Calculated properties

## polar orthorhombic (Pca21) HfO2, (101) film at 0% biaxial strain
r2SCAN+rVV10 results
mean Bader charge of Hf: 2.73 e
mean Bader charge of O: -1.37 e